Calculated properties

DFT (r2SCAN) run on Co3Ge4Ni (C2/m) finished: mean atomic volume = 13.0 A^3/atom
DFT (r2SCAN) run on GeNi6Ru2Si3 (Pm) finished: mean atomic volume = 11.7 A^3/atom
DFT (PBEsol) run on CoNi2Pd3 (R32) finished: mean atomic volume = 12.8 A^3/atom
DFT (r2SCAN) run on PdCu3Au (Cm), at 12 GPa finished: mean atomic volume = 12.7 A^3/atom
DFT (PBEsol) run on Co4PtRh3 (R3m) finished: mean atomic volume = 12.4 A^3/atom
SevenNet-l3i5 (machine-learned potential) run on CaZn (Pm-3m) finished: mean atomic volume = 25.1 A^3/atom
PET-OMat-S (machine-learned potential) run on Ti3Te4 (R-3), +1% biaxial strain in the (0001) plane finished: mean atomic volume = 29.0 A^3/atom
GFN1-xTB (tight binding) run on Be4MgTe5 (I-4m2) finished: mean atomic volume = 22.3 A^3/atom